Compound; Symmetry; Method; Remark; Energy of mixing from Cu2MoTe4 and Ag2MoTe4 in the P-42m structure [meV/atom]
Cu3AgMo2Te8; F222; SevenNet-0 (machine-learned potential); doubtful: it includes the strain energy of another functional's geometry; -2.955
CuAgMoTe4; P222; SG4; doubtful: it includes the strain energy of another functional's geometry; -0.463